Mn7CdO12 [Im-3, No. 204], point defect Cd_Mn^{0} (6-fold site), 40-atom cell, from the pure elements by N12 (remark: doubtful: it includes the strain energy of another functional's geometry) => E_f 1.8 eV